Computed values

Crystal  Case  Theory  Remark  Cation layer 1–2 spacing change vs. bulk (layer 1 at surface, avg. of both sides) [%]  Cation layer 2–3 spacing change vs. bulk (layer 1 at surface, avg. of both sides) [%]  Cation layer 3–4 spacing change vs. bulk (layer 1 at surface, avg. of both sides) [%]
free-standing (010)-oriented film of polar orthorhombic HfO<sub>2</sub> (Pmn21, 6 cation layers thick)  hkl in the 3.4 × 5.1 × 3.8 Å cell setting, 2 H<sub>2</sub>O/26 Å² adsorbed on each face  r²SCAN+rVV10  not checked against measurements  1.4  0.0  0.1